First-principles data

trigonal Y3ScC2Te2 (space group P3m1)
functional: r2SCAN
maximum ρλ over the transport axes: 174 ×10⁻¹⁶ Ω m²

tetragonal Y2AgZn7 (space group P-4m2)
functional: r2SCAN
maximum ρλ over the transport axes: 13.2 ×10⁻¹⁶ Ω m²

Y2ZrCu4Si4 (space group Immm)
functional: r2SCAN
maximum ρλ over the transport axes: 25.9 ×10⁻¹⁶ Ω m²

hexagonal Lu2Ni12P7 (space group P-6)
functional: r2SCAN
maximum ρλ over the transport axes: 60.8 ×10⁻¹⁶ Ω m²